First-principles data

[RPBE//rev-vdW-DF2] reaction MoH2Cp2* → MoH2(cyclo[CCHCHCHCH])(Cp)* + H* on Mo(321) precovered with 10.8 H per nm², 1.67 nm² cell: TS energy vs. gas-phase reactant = 0.20 eV, change in apparent activation energy relative to the clean surface, both measured from the gas phase = 1.59 eV
[r²SCAN ΔSCF on HSE06+D3(BJ) geometries] amorphous HfO2 on monolayer WS2, S atom (bonded to 3 W at 2.38 to 2.39 Å; 3.0 Å from the defect's centre; 1.6 Å into the monolayer WS2 from the interface) at an O dangling bond (backed by two Hf) with Cl in place of the O (charge 0; 1.0 Å into the amorphous HfO2 from the interface) in a stack (remark: atoms' shifts narrowly missed their lab check; one small model of the interface): S 2p XPS shift relative to the mean line of pristine monolayer WS2 = -0.10 eV
[r²SCAN+rVV10] slab model of the antipolar orthorhombic Pbca Hf0.5Zr0.5O2 (010) surface (free-standing, 6 cation layers), indexed on a 10.0 × 5.2 × 5.1 Å cell, Hf and Zr in alternate planes, with 2 HF taken up on each face per 51 Å² cell (remark: the same calculation in HSE06 missed its lab check; sensitive to the arrangement of H; the k-mesh can miss a band edge): bulk-referenced IP of the surface with the higher vacuum energy = 7.83 eV, bulk-based ionization potential (IP) of the surface with lower E_vac = 7.76 eV
[PBE0-D3(BJ) on r²SCAN+rVV10 geometries] Hf2Si2O5N2 glass, one H2O molecule, at one cell's lowest site, centred 2.21 Å from the nearest atom of the undisturbed glass, closest contact H to O 1.48 Å (remark: not checked against measurements; a learned potential made the glass; for the intact gas, which may also react with the glass): incorporation energy E_inc (free-gas reference, negative means bound) = -1.25 eV
[HSE06 on r²SCAN geometries] amorphous ternary oxide containing indium and zinc in a mole ratio of 2 to 1, H atom (neighbours Zn at 1.62 Å (which has 3 O), Zn at 1.67 Å (3 O); nearest O at 2.57 and 2.75 Å) at an O vacancy holding one H (charge -1; as H on metal; the missing O was bonded to 2 In and 2 Zn; nearest metals Zn at 2.1 Å, Zn at 2.2 Å, In at 2.5 Å, In at 2.5 Å and In at 3.2 Å) (remark: such values missed their lab check, which had only other elements; a learned potential made the glass; the structure isn't a minimum in HSE06; it may ionize in a larger cell; metals trap two of the electrons, and in HSE06 such forms are almost never as stable as charge +1; includes a lasting rearrangement of the glass): C_Q(²H) = 0.057 MHz, electric field gradient asymmetry parameter = 0.76
[r²SCAN+rVV10//rev-vdW-DF2] the reaction HCl* → Cl* + H* on Si-terminated PtSi(011) (axes b < a < c) precovered with 10.1 F per nm², 1.58 nm² cell (remark: the same calculation in rev-vdW-DF2 missed its lab check on clean surfaces' barriers; the surface itself rearranges; the layer rearranges into a lower form than its reference; an adsorbed state may be short-lived; the layer has a lower arrangement that the search missed; the barrier may be far too high, as the path may not begin at the reactant's lowest pose; counts from the reactant's rearranged layer; the top may be too high, as its layer is in a higher form than the reactant's; may include a further rebuilding of the surface; the saddle is mainly another motion than the bond's breaking): ETS − EIS, with the adsorbed reactant as initial state = 0.49 eV
[r2SCAN meta-GGA] niobium, vacancy-mediated Au diffusion on the Nb sublattice, path: the lowest for long-range travel (remark: an unconfirmed saddle; the same calculation in PBEsol missed its lab check): volume of migration, defined as +∂Em/∂p = 0.7 Å3, dE_m/dε for in-plane biaxial strain, (110) plane (ε > 0 in tension, min. over orientations) = -74 meV/%, rate of change of the diffusion barrier with equibiaxial tensile strain in the (110) plane, highest value over orientations = 67 meV/%, strain derivative of the migration barrier for uniaxial stress along [100] (tensile strain positive) = -2 meV/%
[detailed balance with unit sticking on RPBE//rev-vdW-DF2] AlH2I adsorbed on θ-CuAl2(101) (Al/Cu-terminated) (remark: the same calculation in rev-vdW-DF2 missed its lab check on binding energies): log10 of the desorption rate constant in s⁻¹ at 200 °C = 6.4, log10 of the desorption rate constant in s⁻¹ at 300 °C = 8.2, log10 of the desorption rate constant in s⁻¹ at 400 °C = 9.5
[rev-vdW-DF2] O atom adsorbed on the Ir(100) surface: Bader charge on the adsorbate (net) = -0.73 e, ΔΦ upon adsorption (1 adsorbate per 1.19 nm²) = 0.07 eV, highest harmonic vibrational frequency of the adsorbate = 526 1/cm
[r2SCAN meta-GGA] scandium at the coincidence-lattice interface of copper (111) with the aluminum-terminated (0001) face of α-phase Al2O3, most stable interstitial site, one solute atom per 0.72 nm², matched at 13:4 surface cells, rotated by 13.9°, Al2O3 strained by -4.2% and -4.2% (remark: not checked against measurements; an idealized interface, with no sites tried inside the Al2O3; the cell's two interfaces act on each other across the thin layer): segregation energy relative to a substitutional site in bulk Cu (negative = favorable segregation) = -1.65 eV
[DFT (PBEsol)] Co in place of Mo at the coincidence heterointerface of tetragonal MoSi2(110) and Si-terminated zinc-blende (3C) SiC(111), one solute atom per 0.71 nm², matched at 4:9 surface cells, rotated by 0.1°, SiC strained by -2% and -2.3% (remark: the same calculation in r2SCAN missed its lab check; an idealized interface, with no sites tried inside the SiC): Rice-Wang embrittlement energy per solute atom, signed negative for embrittlers and positive for cohesion enhancers, solute ending up on the MoSi2 fracture surface = -0.41 eV
[r²SCAN-D4//rev-vdW-DF2] solid C3H6NSb (SMILES [CH3][Sb]([CH3])[C]#N), molecular crystal, space group C2/c, 4 formula units per primitive cell (remark: the same calculation in rev-vdW-DF2 missed its lab check on differences between like compounds): static sublimation energy without vibrational contributions = 83.8 kJ mol⁻¹, ΔH_subl at T = 298 K = 79.3 kJ mol⁻¹, D4 dispersion correction to the static sublimation energy = 30.3 kJ mol⁻¹